| compound | case | method | result |
|---|---|---|---|
| first intermediate in the aqueous cleavage of the Si-Si bond of Si(SiH3)(OH)2-SiH3 (a cluster model of silicon) by NH2O⁻ | 3 further explicit waters, etchant at 1 mol/L, associative path; at this point: adduct | B3LYP-D4/C-PCM | r(Si–Si_leaving) 2.367 Å |
| aqueous SiH2-SiH2 in the ring SiH2(SiH2)3 | prior to attack on the bond marked by the dash | B3LYP-D4/C-PCM | r(Si–Si_leaving) 2.366 Å |
| intermediate in the aqueous oxidation of the Si-Si bond of Si(OSiH3)(SiH3)2-SiH3 (a cluster model of silicon under its native oxide) by H2O2 | 3 further explicit waters, etchant at 1 mol/L, multistep oxidation; at this point: adduct | B3LYP-D4/C-PCM | r(Si–Si_leaving) 2.359 Å |
| first transition state in the aqueous oxidation of the Si-Si bond of Si(OH)3-SiH3 (a cluster model of silicon) by H2O2 | 4 further explicit waters, etchant at 1 mol/L, multistep oxidation; at this point: Si-O forms and H transfer | B3LYP-D4/C-PCM | r(Si–Si_leaving) 2.364 Å; abs(ν_imag) 432 cm^-1; length of the forming Si–O bond 1.978 Å; attack angle relative to the bond to the leaving group 82 degrees |
| second transition state in the aqueous cleavage of the Si-Si bond of Si(SiH3)(OH)2-SiH3 (a cluster model of silicon) by HO2⁻ (keeping its O-O bond) | 3 further explicit waters, etchant at 1 mol/L, associative path; at this point: Si-Si breaks and H transfer | B3LYP-D4/C-PCM | r(Si–Si_leaving) 3.373 Å; abs(ν_imag) 58 cm^-1 |
| intermediate in the aqueous cleavage of the Si-Si bond of SiH2(SiH3)-SiH3 (a cluster model of silicon) by HF2⁻ with NH4⁺ | 3 further explicit waters, etchant at 1 mol/L, its parts already together, associative path; at this point: adduct | B3LYP-D4/C-PCM | r(Si–Si_leaving) 2.345 Å; interatomic distance between Si and F in the new bond 1.944 Å; angle between the newly bound group and the leaving group at the reaction center 90 degrees |
| first transition state in the aqueous cleavage of the Si-Si bond of Si(BH3⁻)(SiH3)(OH)-SiH3 (a cluster model of silicon with boron) by water | 3 further explicit waters, in pure water, direct path with no adduct; at this point: Si-O forms and Si-Si breaks | B3LYP-D4/C-PCM | r(Si–Si_leaving) 3.300 Å; abs(ν_imag) 88 cm^-1; length of the forming Si–O bond 1.820 Å; attack angle relative to the bond to the leaving group 169 degrees |
| gas-phase conversion of SiH(CH3)3 to CH3SiH(CH3)SiH3 via silylation by Si2H6 with release of SiH3CH3 | - | ωB97X-D3(BJ) | Si-Si distance (new bond in the first product) 2.33 Å; Si-Si Mayer bond order (new bond in the first product) 0.94; Hirshfeld charge q(Si) at the first product's reaction site 0.26 e; Si–C internuclear separation for the new bond in the second-listed product 1.87 Å; second-product Mayer bond order for the newly created Si–C bond 1.10; Hirshfeld (stockholder) charge on the second product's Si atom 0.31 e |
| intermediate in the aqueous oxidation of the Si-Si bond of Si(OSiH3)(SiH3)(OH)-SiH3 (a cluster model of silicon with oxygen) by H2O2 | 3 further explicit waters, etchant at 1 mol/L, multistep oxidation; at this point: adduct | B3LYP-D4/C-PCM | r(Si–Si_leaving) 2.352 Å |
| the first intermediate in the aqueous cleavage of the Si-Si bond of Si(SiH3)2(OH)-SiH3 (a cluster model of silicon) by OH⁻ | 1 further explicit water, etchant at 1 mol/L, associative path; at this point: adduct | B3LYP-D4/C-PCM | r(Si–Si_leaving) 2.360 Å |
| transition state in the aqueous cleavage of the Si-Si bond of SiH2(SiH3)-SiH3 (a cluster model of silicon) by water | 3 further explicit waters, in pure water, direct path with no adduct; at this point: Si-O forms, Si-Si breaks and 4 H transfers | B3LYP-D4/C-PCM | r(Si–Si_leaving) 3.484 Å; abs(ν_imag) 575 cm^-1; length of the forming Si–O bond 1.699 Å; attack angle relative to the bond to the leaving group 175 degrees |
| second intermediate in the aqueous cleavage of the Si-Si bond of SiH2(OH)-SiF3 (a cluster model of silicon) by OH⁻ | 3 further explicit waters, etchant at 1 mol/L, associative path; at this point: with the bond broken and a new group on the center | B3LYP-D4/C-PCM | r(Si–Si_leaving) 4.115 Å |